Sr2YSnO6 (P2_1/c, #14) by r2SCAN -> electrons per atom (filled shells, O 2p) 5.1, band centre from the Fermi level (filled shells, O 2p) -1.37 eV
Fr2MnI4 (P2_1/m, #11) by r²SCAN+U+rVV10 -> volume 47.8 Å³/atom
C10H20N2NiS4 (P2_1/c, #14) by r²SCAN+rVV10 -> volume 10.2 Å³/atom
Cu3Fe4(PO4)6 (P-1, #2) by r²SCAN+U -> formation energy -2.05 eV/atom
CuZn6Al2 (C2/m, #12) by r2SCAN -> resistivity times mean free path along worst axis 13.6 ×10⁻¹⁶ Ω m²
RuRhAlSi (F-43m, #216) by r2SCAN -> volume 12.7 Å³/atom
Y4Au5Zn3 (Pm, #6) by r2SCAN -> plasma frequency 3.62 eV, rms Fermi velocity 4.31 ×10⁵ m/s, resistivity times mean free path 17.5 ×10⁻¹⁶ Ω m², lowest plasma frequency 3.01 eV, highest plasma frequency 3.96 eV, resistivity times mean free path along best axis 14.7 ×10⁻¹⁶ Ω m²
Sr2NiPt2 (Immm) by r2SCAN -> formation energy -0.66 eV/atom